Computed values

Compound & Space group & Functional & ΔE(VB1–VB2) [eV] \\
\hline
Be₂MgTeO₆ & C2/c & r2SCAN & 0.17 \\
YOI & P4/nmm & r2SCAN+rVV10 & 0.00 \\
Rb₂Ga₄O₇ (rubidium gallium oxide) & P3̄1m & r2SCAN & 0.00 \\
Ag₂PdF₆ (silver palladium fluoride) & P4₂/mnm & r2SCAN & 0.00 \\
AgMgBr₃ (silver magnesium bromide) & P3̄1m & r2SCAN+rVV10 & 0.00 \\
AgFr₂SbI₆ & Fm3̄m & r2SCAN+rVV10 & 0.79 \\
CsKPdTe₂ (cesium potassium palladium telluride) & Imm2 & r2SCAN+rVV10 & 0.26 \\
C₂₈H₂₆N₂O₄Ti & C2 & r2SCAN+rVV10 & 0.04 \\
C3H8BrNPd & P21/c & r2SCAN+rVV10 & 0.00 \\
URa₂Na₂O₂S₄ & P1̄ & r2SCAN & 0.05 \\
C14H18Cl2N2 & C2 & r2SCAN+rVV10 & 0.18 \\
NaCaDyF6 & P3 & r2SCAN & 0.00 \\
Sr₂PO₃N & Pnma & r2SCAN & 0.00 \\
LaAgSnSe₃ (lanthanum silver tin selenide) & P2₁/m & r2SCAN+rVV10 & 0.16 \\
Cs₃Al₂Bi₃ intermetallic & P2₁/m & r2SCAN+rVV10 & 0.03 \\
Cs2MoC2O4S5 & Pna21 & r2SCAN & 0.00 \\
Rb₂AuTaS₄ (rubidium gold tantalum sulfide) & Fddd & r2SCAN+rVV10 & 0.34 \\
RbSbS3 & P21 & r2SCAN+rVV10 & 0.21 \\
In₂SnSe₄ (indium tin selenide) & P4̄2m & r2SCAN+rVV10 & 1.43 \\
YOF & P2₁/c & r2SCAN & 0.00 \\
YMgAlS4 & Imma & r2SCAN & 0.00 \\
monazite-type BiPO4 & P21/c & r2SCAN & 0.11 \\
Rb₂SnP₂O₈ & P3̄ & r2SCAN & 0.00 \\
Al₄SnSe₇ (aluminum tin selenide) & Pc & r2SCAN+rVV10 & 0.00 \\